First-principles data

Crystal  System  Functional  Remark  Result
densified non-crystalline SiO₂  one HCl molecule, at one supercell's bottleneck, ringed by 10 Si and 10 O atoms and centred 2.08 Å from the nearest atom of the empty host, with a closest H–O contact of 1.97 Å  rev-vdW-DF2 on r²SCAN+rVV10 geometries  not checked against measurements; the glass is a bond-switching model; for the intact gas, which may also react with the glass  barrier to permeation (highest point of the easiest path through the glass, relative to the free gas) 1.83 eV; barrier to diffusion (highest point of the easiest path through the glass, relative to the lowest site) 2.18 eV
low-k organosilicate glass (SiCOH) with a 2:3 CH3:Si ratio (Si₂₇C₁₈O₄₅H₅₄ supercell)  one CH4 molecule, in the limiting constriction of one cell, whose centre lies 1.77 Å from the nearest atom of the undistorted network, shortest contact 2.15 Å for H···H  PBE0-D3(BJ) on r²SCAN+rVV10 geometries  not checked against measurements; the glass is a bond-switching model; the gas only turns or shifts at the saddle; one of the path's saddles is unconfirmed, so the barrier may be too low; a lower path may be missing; the top is approximate, as no saddle converged  barrier to permeation (highest point of the easiest path through the glass, relative to the free gas) 0.15 eV; barrier to diffusion (highest point of the easiest path through the glass, relative to the lowest site) 0.39 eV
a-C:H network whose H atomic fraction is 36% (represented by C₉₆H₅₄)  one CH4 molecule  PBE0-D3(BJ) on r²SCAN+rVV10 geometries  not checked against measurements; the glass is a bond-switching model; in some cells a lower path may be missing  barrier to permeation (highest point of the easiest path through the glass, relative to the free gas, median over 5 cells) 2.33 eV; barrier to diffusion (highest point of the easiest path through the glass, relative to the lowest site, median over 5 cells) 2.41 eV
borophosphosilicate glass with three B and two P to 14 Si (modelled as Si28B6P4O75)  one HF molecule, at one cell's bottleneck, in a ring of 5 Si, 1 B, 1 P and 7 O atoms, centred 2.23 Å from the nearest atom of the undisturbed glass, closest contact H to O 1.66 Å  rev-vdW-DF2 on r²SCAN+rVV10 geometries  not checked against measurements; the glass is a bond-switching model; for the intact gas, which may also react with the glass  barrier to permeation (highest point of the easiest path through the glass, relative to the free gas) -0.04 eV; barrier to diffusion (highest point of the easiest path through the glass, relative to the lowest site) 0.57 eV
a-Si₃N₄  one He atom, at one supercell's bottleneck, ringed by 4 Si and 4 N atoms and centred 1.39 Å from the nearest atom of the empty host, with a closest He–N contact of 2.04 Å  rev-vdW-DF2 on r²SCAN+rVV10 geometries  not checked against measurements; a learned potential made the glass  barrier to permeation (highest point of the easiest path through the glass, relative to the free gas) 2.25 eV; barrier to diffusion (highest point of the easiest path through the glass, relative to the lowest site) 2.11 eV
a-Al₂O₃  one He atom, at the bottleneck found in one amorphous cell, encircled by 5 Al and 5 O atoms, centered 1.76 Å from the closest unperturbed network atom, He and Al making the closest contact at 1.86 Å  r²SCAN on r²SCAN+rVV10 geometries  not checked against measurements; a learned potential made the glass  barrier to permeation (highest point of the easiest path through the glass, relative to the free gas) 1.41 eV; barrier to diffusion (highest point of the easiest path through the glass, relative to the lowest site) 1.27 eV
amorphous SiBCN with 8% H (modelled as Si28B24N54C8H10)  one triplet O2 molecule, at one cell's bottleneck, in a ring of 2 Si, 5 B, 2 C and 5 N atoms, centred 1.31 Å from the nearest atom of the undisturbed glass, closest contact O to H 1.96 Å  r²SCAN on r²SCAN+rVV10 geometries  not checked against measurements; the glass is a bond-switching model; the search can miss sites where the gas takes an electron or reacts; for the intact gas, which may also react with the glass  barrier to permeation (highest point of the easiest path through the glass, relative to the free gas) 1.64 eV; barrier to diffusion (highest point of the easiest path through the glass, relative to the lowest site) 1.75 eV
SiCO glass without hydrogen (carbon content 9 at.%, represented by Si₄₂C₁₀O₆₄)  one Xe atom, at one supercell's bottleneck, ringed by 7 Si and 7 O atoms and centred 2.31 Å from the nearest atom of the empty host, with a closest Xe–O contact of 2.70 Å  r²SCAN on r²SCAN+rVV10 geometries  not checked against measurements; the glass is a bond-switching model  barrier to permeation (highest point of the easiest path through the glass, relative to the free gas) 3.07 eV; barrier to diffusion (highest point of the easiest path through the glass, relative to the lowest site) 3.17 eV
a-Si₄O₅N₂  one NO molecule, at one cell's bottleneck, in a ring of 7 Si, 4 N and 3 O atoms, centred 1.99 Å from the nearest atom of the undisturbed glass, closest contact N to N 2.38 Å  PBE0-D3(BJ) on r²SCAN+rVV10 geometries  not checked against measurements; a learned potential made the glass; the search can miss sites where the gas takes an electron or reacts  barrier to permeation (highest point of the easiest path through the glass, relative to the free gas) 1.11 eV; barrier to diffusion (highest point of the easiest path through the glass, relative to the lowest site) 1.41 eV
amorphous Si₄₀C₄₄H₆₀ (SiC:H, [H] = 42 at.%)  one H2 molecule, permeation bottleneck of one glass cell, within a ring comprising 9 silicon and 9 carbon atoms, nearest atom of the undisturbed matrix 1.65 Å from the centre, shortest contact 1.85 Å, H to H  rev-vdW-DF2 on r²SCAN+rVV10 geometries  not checked against measurements; the glass is a bond-switching model  barrier to permeation (highest point of the easiest path through the glass, relative to the free gas) 0.82 eV; barrier to diffusion (highest point of the easiest path through the glass, relative to the lowest site) 1.00 eV
a-HfSiO₄  one Ar atom, at one cell's limiting aperture, a ring window of 2 Hf, 6 Si and 8 O atoms, centered 1.48 Å from the closest atom of the undeformed glass, nearest contact Ar–O 2.48 Å  r²SCAN+rVV10  not checked against measurements; a learned potential made the glass; bonds of the glass change  barrier to permeation (highest point of the easiest path through the glass, relative to the free gas) 1.35 eV; barrier to diffusion (highest point of the easiest path through the glass, relative to the lowest site) 1.67 eV; zero-point correction to the barrier to permeation 0.03 eV
hydrogenated amorphous silicon nitride (a-SiN:H, 20 at.% H, Si₄₄N₆₂H₂₆ supercell)  one He atom  r²SCAN+rVV10  not checked against measurements; the glass is a bond-switching model  barrier to permeation (highest point of the easiest path through the glass, relative to the free gas, median over 5 cells) 0.69 eV; barrier to permeation with zero-point energy (highest point of the easiest path through the glass, relative to the free gas, median over 5 cells) 0.76 eV; barrier to diffusion (highest point of the easiest path through the glass, relative to the lowest site, median over 5 cells) 0.63 eV; barrier to diffusion with zero-point energy (highest point of the easiest path through the glass, relative to the lowest site, median over 5 cells) 0.66 eV
amorphous organosilica (SiCOH) with a quarter of its siloxane linkages replaced by Si-CH₂-Si (represented by Si₃₂C₁₆O₄₈H₃₂)  one HCl molecule, one amorphous cell, at the diffusion path's bottleneck, nearest atom 1.45 Å from its center in the gas-free matrix, minimum penetrant–matrix distance H–O 1.93 Å  rev-vdW-DF2 on r²SCAN+rVV10 geometries  not checked against measurements; the glass is a bond-switching model; what the saddle joins is unconfirmed; a lower path may be missing; the top is approximate, as no saddle converged  barrier to permeation (highest point of the easiest path through the glass, relative to the free gas) 0.56 eV; barrier to diffusion (highest point of the easiest path through the glass, relative to the lowest site) 1.10 eV
hydrogenated amorphous silicon carbonitride (SiCN:H) with 21% H (modelled as Si46N32C26H28)  one Ne atom, at one cell's bottleneck, in a ring of 11 Si, 5 C and 6 N atoms, centred 1.83 Å from the nearest atom of the undisturbed glass, closest contact Ne to H 1.97 Å  r²SCAN on r²SCAN+rVV10 geometries  not checked against measurements; the glass is a bond-switching model  barrier to permeation (highest point of the easiest path through the glass, relative to the free gas) 0.33 eV; barrier to diffusion (highest point of the easiest path through the glass, relative to the lowest site) 0.38 eV
organosilicate glass (SiCOH) with CH3/Si = 1 (Si₂₂C₂₂O₃₃H₆₆ model)  one CH4 molecule  r²SCAN+rVV10  not checked against measurements; the glass is a bond-switching model; in some cells what the saddle joins is unconfirmed, or the top is approximate, as no saddle converged, or the gas only turns or shifts at the saddle, or a lower path may be missing, or one of the path's saddles is unconfirmed, so the barrier may be too low  barrier to permeation (highest point of the easiest path through the glass, relative to the free gas, median over 5 cells) 0.28 eV; barrier to permeation with zero-point energy (highest point of the easiest path through the glass, relative to the free gas, median over 5 cells) 0.34 eV; barrier to diffusion (highest point of the easiest path through the glass, relative to the lowest site, median over 5 cells) 0.56 eV; barrier to diffusion with zero-point energy (highest point of the easiest path through the glass, relative to the lowest site, median over 5 cells) 0.57 eV
Si₃₂P₄O₇₄ supercell representing PSG with Si/P = 8  one Ar atom, at one cell's limiting aperture, a ring window of 7 Si, 2 P and 9 O atoms, centered 1.83 Å from the closest atom of the undeformed glass, nearest contact Ar–O 2.58 Å  PBE0-D3(BJ) on r²SCAN+rVV10 geometries  not checked against measurements; the glass is a bond-switching model  barrier to permeation (highest point of the easiest path through the glass, relative to the free gas) 1.47 eV; barrier to diffusion (highest point of the easiest path through the glass, relative to the lowest site) 1.67 eV
non-crystalline sp² BN  one Xe atom, at the bottleneck found in one amorphous cell, encircled by 8 B and 8 N atoms, centered 2.44 Å from the closest unperturbed network atom, Xe and B making the closest contact at 2.63 Å  rev-vdW-DF2 on r²SCAN+rVV10 geometries  not checked against measurements; the glass is a bond-switching model  barrier to permeation (highest point of the easiest path through the glass, relative to the free gas) 3.22 eV; barrier to diffusion (highest point of the easiest path through the glass, relative to the lowest site) 2.84 eV
fluorosilicate glass (SiOF) with 7% F (modelled as Si36F8O68)  one NO molecule, at one cell's bottleneck, centred 2.49 Å from the nearest atom of the undisturbed glass, closest contact N to F 2.58 Å  rev-vdW-DF2 on r²SCAN+rVV10 geometries  not checked against measurements; the glass is a bond-switching model; the search can miss sites where the gas takes an electron or reacts  barrier to permeation (highest point of the easiest path through the glass, relative to the free gas) 0.16 eV; barrier to diffusion (highest point of the easiest path through the glass, relative to the lowest site) 0.45 eV
a-Si₂N₂O  one Ar atom  r²SCAN+rVV10  not checked against measurements; a learned potential made the glass  barrier to permeation (highest point of the easiest path through the glass, relative to the free gas, median over 5 cells) 4.83 eV; barrier to permeation with zero-point energy (highest point of the easiest path through the glass, relative to the free gas, median over 5 cells) 4.87 eV
a-Nb₂O₅  one He atom, at one supercell's bottleneck, ringed by 7 Nb and 7 O atoms and centred 1.98 Å from the nearest atom of the empty host, with a closest He–O contact of 2.12 Å  PBE0-D3(BJ) on r²SCAN+rVV10 geometries  not checked against measurements; a learned potential made the glass  barrier to permeation (highest point of the easiest path through the glass, relative to the free gas) 0.66 eV; barrier to diffusion (highest point of the easiest path through the glass, relative to the lowest site) 0.70 eV
a-SiO_x with x = 1.75 (simulation cell: Si₄₀O₇₀)  one Ar atom  r²SCAN+rVV10  not checked against measurements; the glass is a bond-switching model  barrier to permeation (highest point of the easiest path through the glass, relative to the free gas, median over 5 cells) 1.15 eV; barrier to permeation with zero-point energy (highest point of the easiest path through the glass, relative to the free gas, median over 5 cells) 1.17 eV; barrier to diffusion (highest point of the easiest path through the glass, relative to the lowest site, median over 5 cells) 1.43 eV; barrier to diffusion with zero-point energy (highest point of the easiest path through the glass, relative to the lowest site, median over 5 cells) 1.44 eV
non-crystalline SiO₂ with 1 mol of OH per 6 mol of Si (simulation cell Si₃₆O₇₅H₆)  one HF molecule, at one supercell's bottleneck, ringed by 13 Si and 13 O atoms and centred 2.08 Å from the nearest atom of the empty host, with a closest H–O contact of 1.59 Å  PBE0-D3(BJ) on r²SCAN+rVV10 geometries  not checked against measurements; the glass is a bond-switching model  barrier to permeation (highest point of the easiest path through the glass, relative to the free gas) 0.09 eV; barrier to diffusion (highest point of the easiest path through the glass, relative to the lowest site) 0.64 eV
amorphous SiOCN with 11% H (modelled as Si40O40N18C10H14)  one CH4 molecule  rev-vdW-DF2 on r²SCAN+rVV10 geometries  not checked against measurements; the glass is a bond-switching model  barrier to permeation (highest point of the easiest path through the glass, relative to the free gas, median over 5 cells) 1.41 eV; barrier to diffusion (highest point of the easiest path through the glass, relative to the lowest site, median over 5 cells) 1.78 eV
OSG (SiCOH) with one methyl group per three Si atoms (modeled as Si₃₀C₁₀O₅₅H₃₀)  one HCl molecule, one amorphous cell, at the diffusion path's bottleneck, nearest atom 1.13 Å from its center in the gas-free matrix, minimum penetrant–matrix distance H–O 1.73 Å  PBE0-D3(BJ) on r²SCAN+rVV10 geometries  not checked against measurements; the glass is a bond-switching model; the top is approximate, as no saddle converged  barrier to permeation (highest point of the easiest path through the glass, relative to the free gas) 0.44 eV; barrier to diffusion (highest point of the easiest path through the glass, relative to the lowest site) 0.88 eV